Calculated properties

## monoclinic ZrO2 in P21/c, La on Zr's site next to Si on Zr's site, charge 0, spin 1/2, about C1 symmetry, nucleus: Zr with 7 O at 2.06 to 2.28 Å, 2.19 Å from the atom with the most spin
HSE06 results
remark: a lower, rearranged state exists; the isotropic part lacks core polarization
axial ⁹¹Zr hyperfine coupling b (A∥ = a + 2b): -1.43 MHz